Computed values

| Compound | Space group | Case | Theory | Remark | Result |
|---|---|---|---|---|---|
| CdO | No. 136 | - | DFT-LDA | doubtful: it includes the strain energy of another functional's geometry | relative energy vs. the sphalerite-type polymorph 19.47 meV per atom |
| HT-clinoenstatite MgSiO3 | - | -1% uniaxial deformation along [010] | rigid-ion Morse (force field) | - | strain energy per atom 0.305 meV per atom; axial stress under uniaxial loading (tensile positive) -0.866 GPa |
| Ga6PAs5 | No. 156 | - | GGA-PBE | - | average volume per atom 23.2 A^3/atom |
| GeSi3C | No. 8 | (001) in-plane biaxial strain of +3% | r²SCAN | - | computed E_gap 0.00 eV |